Computed values

- low-density amorphous InGaZnO₄ (4.75 g/cm³), O atom (bonded to 3 In at 2.08 to 2.12 Å), pristine structure from quench run 6: LAK on r2SCAN geometries (remark: such values missed their lab check; a learned potential made the glass) ¹⁷O C_Q 3.15 MHz